First-principles data

We ran PBEsol+DMFT on Fe2Co3Al (space group P2/m) and found that its largest lasting magnetic moment of any d shell in the paramagnetic regime is 2.453 μB and its instantaneous d-shell moment (maximum over sites) is 2.698 μB. When a 2D sheet of WMoVSe6 (space group Cm) (1 layer) is calculated with PBEsol+DMFT, the largest lasting magnetic moment of any d shell in the paramagnetic regime is 0.630 μB, the instantaneous d-shell moment (maximum over sites) is 1.878 μB and the quasiparticle mass renormalization is 1.560. When substitutional Co on the Fe site (Co_Fe) in FeSi2 (space group P4/mmm) (25% Co) is calculated with PBEsol+DMFT, the largest lasting magnetic moment of any d shell in the paramagnetic regime is 0.286 μB and the instantaneous d-shell moment (maximum over sites) is 1.590 μB. When MnC2O6 (space group R-3) is calculated with PBEsol+DMFT, the largest lasting magnetic moment of any d shell in the paramagnetic regime is 2.973 μB and the instantaneous d-shell moment (maximum over sites) is 3.169 μB. We ran PBEsol+DMFT on MnCo2Ge (space group P4/mmm) and found that its largest lasting magnetic moment of any d shell in the paramagnetic regime is 3.410 μB and its instantaneous d-shell moment (maximum over sites) is 3.587 μB. When substitutional Ag on the Ir site (Ag_Ir) in SrIrNi (space group Imma) (1 in 12) is calculated with PBEsol+DMFT, the largest lasting magnetic moment of any d shell in the paramagnetic regime is 0.187 μB and the instantaneous d-shell moment (maximum over sites) is 0.990 μB. When the (001) surface plane of MnSi2 (space group I4/mmm) (7.3 Å film) is calculated with PBEsol+DMFT, the largest lasting magnetic moment of any d shell in the paramagnetic regime is 0.779 μB, the instantaneous d-shell moment (maximum over sites) is 1.959 μB and the quasiparticle mass renormalization is 1.996. We ran PBEsol+DMFT on substitutional Sb on the Sn site (Sb_Sn) (site 2 of 4) in VSn4S3Se7 (space group P3m1) (1 in 12) and found that its largest lasting magnetic moment of any d shell in the paramagnetic regime is 1.856 μB and its instantaneous d-shell moment (maximum over sites) is 2.343 μB. When the (001) surface of IrCo8 (space group I4/mmm) (3.5 Å film) is calculated with PBEsol+DMFT, the largest lasting magnetic moment of any d shell in the paramagnetic regime is 1.371 μB, the instantaneous d-shell moment (maximum over sites) is 1.801 μB and the quasiparticle mass renormalization is 4.072. When a neutral vacancy on the Ga sublattice (V_Ga) (2-fold site) in MnGa3 (space group P42/mnm) (32-atom cell) is calculated with PBEsol+DMFT, the largest lasting magnetic moment of any d shell in the paramagnetic regime is 0.755 μB and the instantaneous d-shell moment (maximum over sites) is 2.045 μB. We ran PBEsol+DMFT on RuSn2 (space group I4/mcm) and found that its largest lasting magnetic moment of any d shell in the paramagnetic regime is 0.099 μB, its instantaneous d-shell moment (maximum over sites) is 1.456 μB and its quasiparticle mass renormalization is 1.135. We ran PBEsol+DMFT on CrO2 (space group Pnma) and found that its largest lasting magnetic moment of any d shell in the paramagnetic regime is 1.952 μB and its instantaneous d-shell moment (maximum over sites) is 2.366 μB. When a neutral La vacancy in LaFe2 (space group Fd-3m) (24-atom cell) is calculated with PBEsol+DMFT, the largest lasting magnetic moment of any d shell in the paramagnetic regime is 1.799 μB and the instantaneous d-shell moment (maximum over sites) is 2.378 μB. We ran PBEsol+DMFT on a neutral vacancy on the C sublattice (V_C) (site 3 of 3) in Ti6C5O (space group C2/m) (36-atom cell) and found that its largest lasting magnetic moment of any d shell in the paramagnetic regime is 0.074 μB and its instantaneous d-shell moment (maximum over sites) is 1.513 μB. When Ni2CuSb (space group Fm-3m) is calculated with PBEsol+DMFT, the largest lasting magnetic moment of any d shell in the paramagnetic regime is 0.050 μB, the instantaneous d-shell moment (maximum over sites) is 0.919 μB and the quasiparticle mass renormalization is 1.236. When the (110) surface plane of CoAg3Zn4 (space group P4/mmm) (8.0 Å film) is calculated with PBEsol+DMFT, the largest lasting magnetic moment of any d shell in the paramagnetic regime is 1.244 μB, the instantaneous d-shell moment (maximum over sites) is 1.629 μB and the quasiparticle mass renormalization is 2.989. We ran PBEsol+DMFT on substitutional Zn on the Co site (Zn_Co) (site 2 of 2) in orthorhombic Co2Si (1 in 16) and found that its largest lasting magnetic moment of any d shell in the paramagnetic regime is 0.343 μB and its instantaneous d-shell moment (maximum over sites) is 1.417 μB. When γ′-Ni3Al is calculated with PBEsol+DMFT, the largest lasting magnetic moment of any d shell in the paramagnetic regime is 0.154 μB and the instantaneous d-shell moment (maximum over sites) is 0.999 μB. We ran PBEsol+DMFT on the (010) surface plane of Fe2Co2Al7 (space group C2/m) (3.7 Å film) and found that its largest lasting magnetic moment of any d shell in the paramagnetic regime is 0.814 μB, its instantaneous d-shell moment (maximum over sites) is 1.841 μB and its quasiparticle mass renormalization is 2.011. We ran PBEsol+DMFT on substitutional Mo on the Mn site (Mo_Mn) in La2MnIr3P4 (space group P-4m2) (1 in 4) and found that its largest lasting magnetic moment of any d shell in the paramagnetic regime is 3.070 μB and its instantaneous d-shell moment (maximum over sites) is 3.328 μB. When substitutional F on the O site (F_O) (next to 2 W) in WTiO4 (space group Pmc21) (1 in 16) is calculated with PBEsol+DMFT, the largest lasting magnetic moment of any d shell in the paramagnetic regime is 0.068 μB and the instantaneous d-shell moment (maximum over sites) is 1.249 μB. When half-Heusler ZrPdGe (space group F-43m) is calculated with PBEsol+DMFT, the largest lasting magnetic moment of any d shell in the paramagnetic regime is 0.000 μB and the instantaneous d-shell moment (maximum over sites) is 0.847 μB. When substitutional Ni on the Ir site (Ni_Ir) in CrIr3 (space group Pm-3m) (4.17% Ni) is calculated with PBEsol+DMFT, the largest lasting magnetic moment of any d shell in the paramagnetic regime is 1.040 μB and the instantaneous d-shell moment (maximum over sites) is 2.265 μB. When MnPd5Ga (space group P4/mmm) is calculated with PBEsol+DMFT, the largest lasting magnetic moment of any d shell in the paramagnetic regime is 4.098 μB and the instantaneous d-shell moment (maximum over sites) is 4.184 μB. We ran PBEsol+DMFT on the (100) surface plane of Ru3Al2B2 (space group Cmmm) (7.6 Å film) and found that its largest lasting magnetic moment of any d shell in the paramagnetic regime is 0.305 μB, its instantaneous d-shell moment (maximum over sites) is 1.501 μB and its quasiparticle mass renormalization is 1.236. When the (10-10) surface plane of CoIn (space group P6/mmm) (10.4 Å film) is calculated with PBEsol+DMFT, the largest lasting magnetic moment of any d shell in the paramagnetic regime is 1.267 μB, the instantaneous d-shell moment (maximum over sites) is 1.679 μB and the quasiparticle mass renormalization is 2.770. When Mg substituting for Mn in θ-MnN (space group I4/mmm) (1 in 16) is calculated with PBEsol+DMFT, the largest lasting magnetic moment of any d shell in the paramagnetic regime is 3.741 μB and the instantaneous d-shell moment (maximum over sites) is 3.914 μB. When substitutional Ca on the Mg site (Ca_Mg) in Rb2MgMnF6 (space group P4/mmm) (1 in 4) is calculated with PBEsol+DMFT (remark: not the ground state), the largest lasting magnetic moment of any d shell in the paramagnetic regime is 4.914 μB and the instantaneous d-shell moment (maximum over sites) is 4.922 μB. We ran PBEsol+DMFT on substitutional Al on the Mn site (Al_Mn) in Ag4Mn3Te8 (space group R-3m) (1 in 6) and found that its largest lasting magnetic moment of any d shell in the paramagnetic regime is 3.869 μB and its instantaneous d-shell moment (maximum over sites) is 3.985 μB. When substitutional Sn on the Cr site (Sn_Cr) in KCrS2 (space group R3m) (1 in 7) is calculated with PBEsol+DMFT, the largest lasting magnetic moment of any d shell in the paramagnetic regime is 3.127 μB and the instantaneous d-shell moment (maximum over sites) is 3.335 μB. We ran PBEsol+DMFT on a neutral vacancy on the Ti sublattice (V_Ti) in FeTi2O5 (space group P-1) (32-atom cell) and found that its largest lasting magnetic moment of any d shell in the paramagnetic regime is 4.688 μB and its instantaneous d-shell moment (maximum over sites) is 4.719 μB. When NbTiS2Se2 (space group C2/m) is calculated with PBEsol+DMFT, the largest lasting magnetic moment of any d shell in the paramagnetic regime is 0.156 μB, the instantaneous d-shell moment (maximum over sites) is 1.706 μB and the quasiparticle mass renormalization is 1.086.